Crystal  System  Theory  Remark  Result
the gas-phase reaction Si(CH3)3(NHSi(CH3)3) + Si(OH)(OSiH3)3 → Si(CH3)3(OSi(OSiH3)3) + Si(CH3)3(NH2)  second reactant: a molecular model of a lone silanol; surface modeled: silica  r2SCAN-D4//ωB97X-D3(BJ)  not checked against measurements  enthalpy barrier at 298 K with respect to the free reactants on the singlet potential energy surface 48.8 kJ mol⁻¹
abstraction reaction ZnCl2 + SiCl3 → ZnCl + SiCl4 in the gas phase  -  CCSD(T)//ωB97X-D3(BJ)  the same calculation in ωB97M-V missed its lab check on activation energies; its basis overbinds saddles with such heavy atoms, so the barrier is probably too low  enthalpy of activation at 298 K (doublet pathway, from separated reactants) 17.6 kJ mol⁻¹
gas-phase reaction Rh(C5Me5)(cod) + H2 → RhH(cod) + C5Me5H  cod: 1,5-cyclooctadiene  PBE0-D3(BJ)  not checked against measurements; the saddle lies below the separated products; oxidative addition wasn't searched  enthalpy of activation at 298 K (one step, relative to separated reactants) 162.2 kJ mol⁻¹; activation entropy at 298 K and 1 bar for a single step, relative to separated reactants -119 J/(mol K)
the gas-phase reaction CH3C(O)OH + cyclo[OSiH2OSiH2OSiH2] → CH3C(O)OSiH2OSiH2OSiH2OH  second reactant: a molecular model of a siloxane ring of three Si; surface modeled: silica  PW6B95-D3(BJ)//ωB97X-D3(BJ)  not checked against measurements  enthalpy barrier at 298 K with respect to the free reactants on the singlet potential energy surface 51.8 kJ mol⁻¹